We ran RPA@r²SCAN on BaYTeSeH [Pmmm] and found that its alloy formation enthalpy from the P4/mmm parent compounds BaYSe2H and BaYTe2H is 27.81 meV/atom.